DFT results

YIn6 (P4/nbm), (100) surface, 9.8 Å film by r2SCAN -> electron work function 4.00 eV
Zr2Ti3Ge4 (P21/c), (010) surface, 6.9 Å film by PBEsol -> electron work function 3.39 eV
iron silver sulfide Fe2AgS3, (001) slab, roughly 11 Å in thickness, outermost S sites occupied by Te by LDA -> electron work function 4.98 eV
Co6Ga5Ge (Cmmm), (010) surface, 18.1 Å film by r2SCAN (remark: doubtful) -> electron work function 4.73 eV
ScRh3 intermetallic (Pm-3m), (111) face, d_slab = 4.5 Å by optB88-vdW (remark: doubtful) -> electron work function 4.73 eV
Sc2NS (P63/mmc), (11-20) surface, 5.0 Å film by HSE06 -> electron work function 2.42 eV
V3N2 (R-3c), (0001) surface, 7.1 Å film by LDA -> electron work function 5.43 eV
AuSn2Bi (R3m), (11-20) surface, 6.4 Å film by r2SCAN -> electron work function 4.12 eV